{"compound": "hexagonal YHBrI", "space_group": "P63mc", "system": "freestanding sheet, number of layers: 2", "method": "mTASK", "remark": "doubtful", "electron affinity [eV]": 1.60}
{"compound": "SrMg5P4", "space_group": "P-3m1", "system": "(11-20) surface, 4.2 Å film", "method": "HISS", "electron affinity [eV]": 2.63}